DFT results

At the r2SCAN meta-GGA level, the (21$\bar{3}$1) twin boundary in hcp ruthenium containing magnesium impurities (occupying Ru lattice sites, 1.07 solutes per nm²) shows a nearest-neighbor Mg-Ru distance (shortest) of 2.65 Å, a Bader charge q$_B$ of the Mg impurity of 1.59 e and a change in grain boundary normal expansion with respect to the clean boundary of 0.04 Å.